Computed values

1. orthorhombic RhNi3Si2 (space group #26): r2SCAN rigidity modulus 79 GPa, elastic modulus 212 GPa
2. monoclinic Ru3Mg2O8 (space group #12): r2SCAN rigidity modulus 50 GPa, elastic modulus 135 GPa